Simulation summary

Q: What does scalar-relativistic r2SCAN give for a two-atom system of uncharged V and Ge in free space (lowest electronic state found, positive if the Ge end is positive)?
A: The dipole moment (0.6 Å apart) is -3.83 D, the dipole moment (0.7 Å apart) is -4.31 D, the dipole moment (0.8 Å apart) is -4.45 D, the dipole moment (0.9 Å apart) is -5.09 D, the dipole moment (1 Å apart) is -4.49 D and the dipole moment (1.1 Å apart) is -1.35 D.

Q: What does LAK on r2SCAN geometries give for an O atom (bonded to 1 In and 2 Ga; 3.19 Å from the defect) at interstitial H (charge -1; as H on metal; nearest metals In at 1.8 Å, Ga at 2.1 Å, In at 2.3 Å, Ga at 3.3 Å and In at 3.4 Å) in indium gallium oxide (amorphous, 1 In per 1 Ga) (remark: such values missed their lab check; a learned potential made the glass; usually not the lowest form at this charge)?
A: The quadrupole coupling C_Q of ¹⁷O is 4.84 MHz.

Q: What does r2SCAN meta-GGA give for interstitial K in bixbyite In2O3 [Ia-3]?
A: The distance from the K atom to its nearest neighbour, O (charge +1) is 2.41 Å.

Q: What does r2SCAN meta-GGA give for Ag at the coincidence-site-lattice interface Ru(0001)/β-Si3N4(0001) (one solute atom per 1.58 nm², matched at 25:3 surface cells, rotated by 30°, Si3N4 strained by 2.6% and 2.6%) (remark: not checked against measurements; an idealized interface, with no sites tried inside the Si3N4)?
A: The segregation energy from a substitutional site in bulk Ru (negative if bound) (most stable site) is -1.54 eV.

Task: estimate the PBEsol + Boltzmann transport with a constant mean free path result for MgZn2-type Cu2Cd (r2SCAN structure) (remark: not checked against measurements).
Answer: transverse orbital magnetoresistance Δρ/ρ (averaged over three axes, with field times mean free path at 100 T nm) 4.5 %, transverse orbital magnetoresistance Δρ/ρ (averaged over three axes, with field times mean free path at 1000 T nm) 74 %, longitudinal orbital magnetoresistance Δρ/ρ (averaged over three axes, with field times mean free path at 100 T nm) 2.5 % and longitudinal orbital magnetoresistance Δρ/ρ (averaged over three axes, with field times mean free path at 1000 T nm) 34 %

Q: What does r2SCAN meta-GGA give for an O atom (bonded to 3 In and 1 Zn; 3.09 Å from the defect) at an O vacancy (charge +2; the missing O was bonded to 2 In and 2 Ga; nearest metals Ga at 2.3 Å, In at 2.3 Å, Ga at 2.6 Å, In at 2.6 Å and In at 3.4 Å) in amorphous In-Ga-Zn oxide (In:Ga:Zn = 4:2:3) (remark: such values missed their lab check; a learned potential made the glass)?
A: The quadrupole coupling C_Q of ¹⁷O is 1.53 MHz and the field-gradient asymmetry η is 0.20.

Q: What does r2SCAN-D4//ωB97X-D3(BJ) give for the reactant complex of the gas-phase protolysis Al(CH3)3 + HCOOH → Al(HCOO)(CH3)2 + CH4 (singlet) (remark: not checked against measurements)?
A: The enthalpy at 298 K relative to the separated reactants is -87.6 kJ/mol.

Task: estimate the optB88-vdW//rev-vdW-DF2 result for the reaction cyclo[CH(SiCl2)CHCHCHCH]* → cyclo[CH(SiCl)CHCHCHCH]* + Cl* on Si-terminated NiSi2(111) (remark: not checked against measurements).
Answer: reaction energy (each species adsorbed separately) 0.19 eV

Task: estimate the DFT-LDA result for Sr and Hf co-doped wurtzite AlN (8.33% and 8.33% of cation sites, respectively) (stress-free, one quasi-random Al40Sr4Hf4N48 cell, single domain) (remark: the same calculation in r2SCAN+rVV10 missed its lab check).
Answer: piezoelectric constant d33 8.9 pm/V, piezoelectric constant d31 -3.8 pm/V, piezoelectric constant d15 -4.6 pm/V and piezoelectric constant d33,f of a clamped film (along c) 5.82 pm/V

Task: estimate the r2SCAN+rVV10 result for the etch step (*O)3Si(OH) + COF2(g) → (*O)3SiF + COF(OH)(g) (COF2 replacing OH) on hydroxylated α-cristobalite SiO2(101) surface with a single-silanol density of 4.9 OH/nm² (1.63 nm² cell).
Answer: zero-point correction to the activation barrier (from the adsorbed state) -0.01 eV, zero-point correction to the transition-state energy (relative to the separated reactants) 0.02 eV, zero-point correction to the adsorption energy before reaction 0.03 eV and zero-point correction to the reaction energy (from the separated reactants to the separated products) 0.04 eV

Task: estimate the HSE06 hybrid DFT result for amorphous indium gallium zinc oxide (In:Ga:Zn = 1:4:1 in atomic ratio) with interstitial oxygen (at a site where it rests at charge 0 as a peroxide ion, with O bonded to Ga at 2.03 Å, Ga at 2.10 Å, and O bonded to Zn at 2.03 Å, In at 2.17 Å, In at 2.25 Å) (remark: a learned potential made the glass; not checked against measurements, and a related check on crystals missed; a single hole may be bound too weakly; one site in one model).
Answer: effective correlation energy U -0.74 eV

Task: estimate the TASK result for a vacant O site near the interface of (001)-oriented monoclinic HfO2 on amorphous SiO2 (1.5 Å into the monoclinic HfO2 from interface 1) (remark: one site in one model; shallow levels aren't counted).
Answer: stable charge with the Fermi level at the VBM of monoclinic HfO2 2 e and stable charge with the Fermi level at the CBM of monoclinic HfO2 -1 e